Calculated properties

| formula | symmetry | case | theory | remark | result |
|---|---|---|---|---|---|
| PdAl | P2_13, no. 198 | interstitial O atom (O_i) | DFT-r2SCAN | not checked against measurements | defect formation energy relative to the lowest-energy O site at the Pd-rich limit where a native defect becomes spontaneous 0.00 eV; defect formation energy relative to the lowest-energy O site at the Al-rich limit where a native defect becomes spontaneous 0.91 eV; relative formation energy of O (most stable site = 0) at chemical potentials midway between the two limits 0.11 eV |
| otherwise clean GaN(10-10), with one Al atom in the nearest like top site that isn't bonded to the site | - | reaction CH3* + H* → CH4(g) (recombinative desorption) at two bonded surface atoms (Ga-CH3 and N-H), 1.32 nm² cell | transition-state theory on ωB97M-V//r²SCAN+rVV10 | r2SCAN+rVV10 missed its lab check on barriers | decadic logarithm of the kinetic constant for passing over the barrier, k in s⁻¹, at 700 °C 0.3; decadic logarithm of the kinetic constant for passing over the barrier, k in s⁻¹, at 900 °C 2.5; decadic logarithm of the kinetic constant for passing over the barrier, k in s⁻¹, at 1100 °C 4.1 |
| gaseous VOBr3 | - | name: tribromooxovanadium | ωB97M-V//ωB97X-D3(BJ) | - | V 3d character of the added electron's orbital in the geometry-optimised anion 71 %; Br 4p character of the added electron's orbital in the geometry-optimised anion 24 %; √⟨r²⟩ of the excess-electron orbital at the anion's equilibrium structure 1.5 Å |
| single aluminum adatom on a bare NiAl(110) surface | - | unreacted with the surface | RPBE | the same calculation in r2SCAN+rVV10 missed its lab check | energy required to remove the adatom from the surface to vacuum as a free atom 2.78 eV |
| gas-phase reaction e + VCl → V⁺ + Cl + 2e | - | - | r²SCAN-D4//ωB97X-D3(BJ) | not checked against measurements | thermodynamic energy threshold E_thr at 0 K 11.31 eV |
| clean Mo(110) surface | - | reaction [C2H3O]* + Hf(NMe2)4 → NMe2* + [C2H3O]Hf(NMe2)3* (Hf(NMe2)4 = tetrakis(dimethylamido)hafnium) at a full inhibitor layer of acetic acid (bound by AcOH → C2H3O* + O* + ½ H2; 3.9 per nm²), 1.54 nm² cell | r²SCAN+rVV10 | - | Bader partial charge on the reacting Mo atom in the transition-state structure 0.83 e; Bader partial charge on the reacting O atom in the transition-state structure -1.19 e; Bader partial charge on the reacting Hf atom in the transition-state structure 2.48 e; Bader partial charge on the reacting N atom in the transition-state structure -1.17 e |
| amorphous indium zinc oxide with an atomic In:Zn ratio of 1:2 | - | In atom (bonded to 4 O; to 5 O without the defect; 2.69 Å from the defect) at an O vacancy (charge +2; the missing O was bonded to 3 In and 1 Zn; nearest metals In at 2.3 Å, Zn at 2.5 Å, In at 2.7 Å, In at 3.2 Å and In at 3.3 Å) | LAK on r²SCAN geometries | such values missed their lab check, which had only other elements; a learned potential made the glass | ¹¹⁵In NQCC (C_Q) -261 MHz |
| gaseous BiMeCl2 | - | - | PBE0-D3(BJ) | - | permanent dipole moment 4.01 D; energy of the highest-lying occupied molecular orbital -7.75 eV; calculated frontier orbital energy gap 5.82 eV; E_ZPE 99.4 kJ mol⁻¹; standard absolute molar entropy, 298 K 365 J/(mol K); harmonic wavenumber of the strongest infrared band 320 cm⁻¹ |